Simulation summary

Calculations on Mn on C's site in C in Fd-3m (charge 0, spin 1/2, about D2d symmetry, nucleus: C with 4 C at 1.53 to 1.55 Å, 3.92 Å from the atom with the most spin, mean of 8 alike) with PBEsol on HSE06 geometries yield an isotropic ¹³C hyperfine coupling constant of -0.84 MHz, a dipolar ¹³C hyperfine coupling constant T (A∥ = a_iso + 2T) of -0.16 MHz and a Voronoi spin population of the atom of -0.001 electrons.

With r²SCAN on HSE06 geometries, we obtain for the C_O-Kᵢ complex in alpha-quartz SiO₂ (charge +1, spin 1, about C1 symmetry, nucleus: C with 2 Si at 1.82 Å and 1 K at 2.75 Å, part of the defect and with the most spin) (remark: in a test radical the isotropic part was over 25% off the all-electron value) an isotropic ¹³C hyperfine coupling constant of 154 MHz and a dipolar ¹³C hyperfine coupling constant T (A∥ = a_iso + 2T) of -37.4 MHz.

With r²SCAN on HSE06 geometries, we obtain for vanadium (V, which isn't a vacancy) on Si's site next to interstitial F in 4H-SiC in P63mc (4H polytype, charge -2, spin 1, on the hexagonal site of Si, about Cs symmetry, nucleus: C with 3 Si at 1.83 to 1.84 Å and 1 V at 2.03 Å, 2.03 Å from the atom with the most spin) (remark: in a test radical the isotropic part was over 25% off the all-electron value) an isotropic ¹³C hyperfine coupling constant of -9.77 MHz and a dipolar ¹³C hyperfine coupling constant T (A∥ = a_iso + 2T) of 0.96 MHz.

Calculations on the C_Al-La_Al complex in alpha-Al₂O₃ (charge -2, spin 1/2, about C1 symmetry, nucleus: C with 2 O at 1.41 to 1.43 Å, 1 Al at 2.11 Å and 1 La at 2.78 Å, part of the defect and with the most spin) with PBEsol on HSE06 geometries yield an isotropic ¹³C hyperfine coupling constant of 195 MHz, a dipolar ¹³C hyperfine coupling constant T (A∥ = a_iso + 2T) of 77.2 MHz and a Voronoi spin population of the atom of 0.676 electrons.

Calculations on the C_N-O_N complex in 2H-AlN (charge +1, spin 1/2, about C1 symmetry, nucleus: C with 4 Al at 1.91 to 2.04 Å, part of the defect and with the most spin) with HSE06 yield an isotropic ¹³C hyperfine coupling constant of 19.8 MHz, a dipolar ¹³C hyperfine coupling constant T (A∥ = a_iso + 2T) of 55.1 MHz, a Voronoi spin population of the atom of 0.611 electrons, a PAW-sphere s spin population of the atom of 0.014 electrons and a local p-channel spin population (PAW-sphere projection) of 0.311 electrons.